monoclinic ZrO2 (P21/c), C on O's site next to Y on Zr's site, charge -1, on the O site with 4 Zr at 2.15 to 2.27 Å, atom: Y with 6 O at 2.19 to 2.37 Å and 1 C at 2.44 Å, part of the defect by HSE06 ΔSCF on r2SCAN geometries (remark: such values missed their lab check, which had only other elements) → core-level Y 3d binding-energy shift (relative to Y on Zr's site at charge -1) 0.06 eV
wurtzite aluminum nitride (P6_3mc, no. 186), scandium–yttrium defect pair (Sc_{Al}–Y_{Al}), charge 0, atom: Y with 5 N at 2.16 to 2.99 Å, part of the defect by PBEsol ΔSCF on r2SCAN geometries (remark: such values missed their lab check, which had only other elements) → core-level Y 3d binding-energy shift (relative to Y on Al's site at charge 0) -0.03 eV
A-lanthana, silicon–yttrium defect pair (Si_{La}–Y_{La}), charge +1, atom: Y with 6 O at 2.23 to 2.48 Å, part of the defect by PBEsol ΔSCF on r2SCAN geometries (remark: such values missed their lab check, which had only other elements) → core-level Y 3d binding-energy shift (relative to Y on La's site at charge 0) 0.12 eV
m-hafnia, silicon–yttrium defect pair (Si_{Hf}–Y_{Hf}), charge -1, atom: Y with 7 O at 2.13 to 2.38 Å, part of the defect by PBEsol ΔSCF on r2SCAN geometries (remark: such values missed their lab check, which had only other elements) → core-level Y 3d binding-energy shift (relative to Y on Hf's site at charge -1) 0.41 eV
cubic yttria (Ia-3, no. 206), zirconium at the yttrium position (Zr_{Y}), charge -1, on the Y site with 6 O at 2.25 to 2.33 Å, atom: Y with 6 O at 2.24 to 2.45 Å, 3.5 Å from the defect by HSE06 ΔSCF on r2SCAN geometries (remark: such values missed their lab check, which had only other elements) → core-level Y 3d binding-energy shift (relative to the same site in the perfect crystal) -1.07 eV, core-level Y 3d binding-energy shift (relative to the mean over Y's sites in the perfect crystal) -1.09 eV